Within LDA, ZrPdSb (Pnma, no. 62) is found to have a computed band-gap energy of 0.0 eV.

Within SG4, a sheet of TiSnSSe3 (Cm) (1 layer) is found to have a computed band-gap energy of 0.0 eV.

The (0 1 0) facet of ScNiP (Pnma, no. 62) (5.6 Å slab) was studied in AM05, where its computed band-gap energy equals 0.0 eV.

Within HISS, the (1 1 0) facet of monoclinic Pt3Si (4.5 Å slab) is found to have a computed band-gap energy of 0.0 eV.